Computed values

compound, space group, case, theory, remark, result
HfNb2TiO8, C2, -, DFT-HSE06, doubtful, spin polarisation of the electronic states near the Fermi level 3.68 %
Cu2CdSnS2Se2, Fmm2, "Pb_Sn defect, 1 in 4", DFT-HSE06, -, energy of substitution 0.94 eV